Simulation summary

When SeTeZn2 (P-4m2) (+1% biaxial strain in the (100) plane) is calculated with HSE06@PBE, the calculated band gap is 1.6 eV. In the lab, unstrained ZnSe0.5Te0.5 (alloy, F-43m) shows a band gap of 2.12 eV.
When ScSbSTe2 (R3m) (on the lattice of InSbSTe2) is calculated with PBE+D3(BJ), the elastic constant C13 is 20.07 GPa, the elastic constant C33 is 47.30 GPa, the elastic constant C44 is 22.62 GPa and the Poisson's ratio (Hill average) is 0.260.
When C2GePb3 (I-4m2) is calculated with PET-OMAD-S (machine-learned potential), the shear modulus (Hill average) is 27.51 GPa, the Young's modulus (Hill average) is 72.16 GPa, the elastic constant C11 is 99.64 GPa, the elastic constant C12 is 43.37 GPa, the elastic constant C13 is 49.67 GPa and the elastic constant C33 is 89.13 GPa.
We ran RPBE on AlGaInP3 (Cm) and found that its hole mass (harmonic mean over directions) is 0.263 m_e.
When CaZnO2 (P3m1) (+2% biaxial strain in the (0001) plane, other dimensions held) is calculated with PBE0@PBE, the calculated smallest direct gap is 4.533 eV.
We ran optB88-vdW on CaPb2Sn3O9 (P4mm) (remark: doubtful: it includes the strain energy of another functional's geometry) and found that its formation energy is -1.8 eV/atom.
We ran rev-vdW-DF2 on SbB5P6 (Amm2) and found that its density is 2.945 g/cm³, its mean distance to the nearest neighbour is 1.913 Å, its lattice constant a is 6.742 Å, its lattice constant b is 3.306 Å, its lattice constant c is 18.30 Å and its mean distance from the Sb site to its 3 nearest neighbours is 2.375 Å.
When GeSnSTe (P4/mmm) (at 2 GPa) is calculated with DFT-PBE, the volume is 26 Å³/atom.